Simulation summary

| Formula | Case | Method | Remark | Result |
|---|---|---|---|---|
| Mo(acac)2 → Mo(acac) + acac (all species adsorbed on Mo(321)) | acac: acetylacetonate | harmonic transition-state theory on optB88-vdW//rev-vdW-DF2 | the same calculation in rev-vdW-DF2 missed its lab check on barriers; an earlier saddle may be higher | log10 of the forward rate coefficient in s⁻¹ at 200 °C 11.6; log10 of the forward rate coefficient in s⁻¹ at 300 °C 12.2; log10 of the forward rate coefficient in s⁻¹ at 400 °C 12.6; log10 of the reverse rate constant in s⁻¹ at 300 °C, per site at unit coverages 5.0 |
| hydroxylated monoclinic HfO2(-111), with 2.3 terminal OH and 2.3 bridging OH per nm² | band of the bend of OH bonded to two Hf (the lower in wavenumber of 2 such; 2 modes per cell) at the reacting site before the step O-H* + SiMe3(NMe2) → O-SiMe3* + HNMe2, 1.3 nm² cell | r²SCAN+rVV10 | not checked against measurements | infrared band strength per cell for out-of-plane polarisation 59 km/mol |
| amorphous In-Ga-Zn oxide (In:Ga:Zn = 5:1:6) | O atom (bonded to 3 In and 1 Zn; 2.61 Å from the defect) at an O vacancy holding one H (charge -1; as H on metal; the missing O was bonded to 2 In and 2 Zn; nearest metals In at 1.6 Å, In at 1.9 Å, In at 2.5 Å, Zn at 2.5 Å and Zn at 2.8 Å) | LAK on r²SCAN geometries | such values missed their lab check; a learned potential made the glass; it may ionize in a larger cell; metals trap two of the electrons, and in HSE06 such forms are almost never as stable as charge +1; includes a lasting rearrangement of the glass | nuclear quadrupole coupling constant C_Q of ¹⁷O 2.63 MHz |
| Cu on Mo's site in free-standing monolayer 2H-MoTe2 | - | r²SCAN+rVV10 | such values missed their lab check | (+/2+) level relative to the valence band maximum -0.48 eV; (+/2+) level's depth below the conduction band minimum 1.66 eV; position of the +2/+1 defect transition level relative to E_vac -5.56 eV; (0/+) level relative to the valence band maximum 0.14 eV; (0/+) level's depth below the conduction band minimum 1.04 eV; position of the +1/0 defect transition level relative to E_vac -4.94 eV |
| amorphous phase of In-Ga-Zn-O with 4:2:3 cation stoichiometry | In atom (bonded to 6 O; 3.13 Å from the defect) at interstitial H (charge -1; as a hydroxyl; nearest metals Zn at 2.3 Å, Zn at 2.3 Å, Zn at 2.5 Å, In at 2.7 Å and In at 3.1 Å) | r2SCAN | such values missed their lab check, which had only other elements; a learned potential made the glass; it may ionize in a larger cell; metals trap two of the electrons, and in HSE06 such forms are almost never as stable as charge +1 | ¹¹⁵In NQCC (C_Q) 217 MHz; asymmetry parameter η of the electric field gradient tensor 0.29 |
| aluminum nitride | complex of the hydrogen interstitial and a vacancy on the aluminum sublattice, charge -1, spin 1/2, about Cs symmetry, nucleus: Al with 4 N at 1.87 to 1.93 Å, 1.87 Å from the atom with the most spin, mean of 2 alike | DD-PBE0 on HSE06 geometries | the isotropic part lacks core polarization | isotropic component of the aluminum-27 hyperfine interaction -27.3 MHz; axial hyperfine coupling constant b of ²⁷Al with A∥ = a + 2b 0.90 MHz |
| unsupported 8-cation-layer (101) slab cleaved from ferroelectric o-ZrO2 (Pca21) | polar c axis, F⁻ adsorption on the positive face and H⁺ adsorption on the negative face, 1 of each per 37 Å² surface cell | r²SCAN+rVV10 | not checked against measurements | mean bond distance from O to its 2 nearest-neighbor cations at the surface the polarization points away from 1.98 angstrom; mean Bader charge on O atoms coordinated to 2 cations on the negatively poled surface -1.25 e; mean bond distance from O to its 3 nearest-neighbor cations at the surface the polarization points away from 2.16 angstrom; mean Bader charge on O atoms coordinated to 3 cations on the negatively poled surface -1.32 e; mean length of the bonds from OH to its 2 coordinating metal ions at the negative polar termination 2.25 angstrom; mean Bader charge of μ_2-OH on the face at the negative end of the polarization -0.72 e |
| wurtzite CoO(0001) with 5.7 bridging OH per nm² (a model of cobalt's native oxide) | acetic acid adsorbed, 1.40 nm² cell | r²SCAN+rVV10 | - | closest H···O contact, H of the molecule to O of the surface 1.58 angstrom; closest O···H contact, O of the molecule to H of the surface 1.80 angstrom; maximum O-H bond elongation upon adsorption 6 %; net Bader charge of the adsorbed molecule -0.06 e |